Computed values

Q: What does B3LYP-D4/C-PCM with no outer waters give for aqueous [Ru(C2H8N2)3]³⁺ (octahedral, doublet, ligand bound by 6 amine N; ligand, in any protonation state: ethylenediamine)?
A: The Ru–N(amine) bond length is 2.122 Å.